DFT results

With TASK, we obtain for L12 Al3Zr (Pm-3m) (remark: not checked against measurements) a Fermi surface area (both spin channels included) of 30.1 Å⁻², a ⟨v_F⟩ of 9.84 ×10⁵ m/s and a density of states at the Fermi level of 0.374 states/(eV atom).

With r2SCAN meta-GGA, we obtain for hydrogen interstitial in low-density a-InGaZnO4 with a density of 4.75 g cm⁻³ (charge +1, hydroxyl O bonded to In at 2.13 and 2.14 Å, next O at 2.89 Å from H) (remark: a learned potential made the glass; this method's wavenumbers just missed their lab check) an O-H stretching frequency in the harmonic approximation of 3779 1/cm, a R_O-H of 0.965 angstrom and a Bader charge of the hydrogen atom of 0.59 e.